Simulation summary

We ran MACE-MPA-0 (machine-learned potential) on NaH₃N₃C₃O₃Cl (R3m) and found that its lowest zone-center optical phonon frequency (negative if imaginary) is 53.98 cm^-1.

We ran r2SCAN on Ni₅AuSn₆ (R3̄) and found that its D(E) averaged from about 0.4 eV below to about 0.4 eV above E_F is 0.455 states/eV per atom, its Γ-point frequency of the computational cell's topmost phonon branch is 253.3 cm^-1 and its E_mix (ref. AuSn and NiSn, both P63/mmc) is 0.679 meV atom⁻¹.

We ran rev-vdW-DF2 on TlCl (Cmcm) and found that its lowest zone-center optical phonon frequency (negative if imaginary) is 21.69 cm^-1.

We ran r2SCAN on InGa₃N₄ (Pm) and found that its E_f is -0.5 eV per atom.

When Ti₂IrCu₅ (C222) is calculated with PBEsol, the lowest zone-center optical phonon frequency (negative if imaginary) is 76.88 cm^-1, the λ_e-ph is 0.165 and the electron mean free path (EMFP) at 300 K is 7.327 nm.

When BaSrZnMoO₆ (F4̄3m) is calculated with TM (remark: doubtful), the hole effective mass m_h* harmonically averaged over directions is 0.741 m_0.

We ran PBEsol on GeSnTeSe (Cm) and found that its calculated band gap E_g is 0.3 eV.

When Hf2TiC3 (I4/mmm) (on the lattice of Hf2ZrC3) is calculated with PBEsol, the phonon contribution to the basal-plane electrical resistivity at 300 K is 30.98 micro-ohm cm, the phonon-limited resistivity along the c axis at 300 K is 28.43 micro-ohm cm, the λ_e-ph is 0.307 and the electron mean free path (EMFP) at 300 K is 11.17 nm.

When GeSi₁₀C (P3m1) (-3% biaxial strain in the (0001) plane) is calculated with LAK, the atomic volume is 18 Å³/atom.

We ran r2SCAN on LiScCuAl (F-43m) (on the lattice of LiScAuAl) and found that its D(E) averaged from about 0.2 eV below to about 0.2 eV above E_F is 0.158 states/eV per atom and its average band velocity magnitude at E_F is 3.273 10⁵ m/s.

When Rb₂ThSnS₄ (P2/m) is calculated with PBEsol, the total (electronic + ionic) dielectric constant is 23.

We ran rVV10 on HfO₂ (P3̄m1) and found that its lowest zone-center optical phonon frequency (negative if imaginary) is 261.9 cm^-1.